Calculated properties

Task: estimate the PBE+D3(BJ) result for As substituting for S (site 3 of 3) in Sn2S3Se in P3m1 (1 in 12) (remark: doubtful).
Answer: total spin magnetic moment of the cell 0.108 μ_B and max. atomic spin moment m$_s$ 0.020 μ_B

Q: What does WC give for oxygen substituting for nitrogen (O$_\text{N}$) (site 2 of 4) in TiMoN$_2$ in P3m1 (25% O)?
A: The max. atomic spin moment m$_s$ is 0.001 μ_B.

Task: estimate the HSE06@PBE result for a two-dimensional structure of PbBrI in R3m (2 layers).
Answer: theoretical band gap 3.3 eV

Q: What does PBE+D3(BJ) give for BiSb$_3$Se$_2$Te$_3$S in Cm?
A: The ΔE$_f$ is -0.2 eV atom⁻¹.